Compound & Space group & System & Method & Remark & Density of states within about 0.4 eV of the Fermi energy [states/eV per atom] \\
\hline
NiCoTaSi3 & R3m & Mn_Co defect, 1 out of 4 & optB88-vdW & - & 0.300 \\
HfLa3Sb5 & P63/mcm & Ca_La defect, 1 out of 12 & PBEsol & doubtful: the average over energy may be far from the value at the Fermi level itself, and can even change the other way & 0.344 \\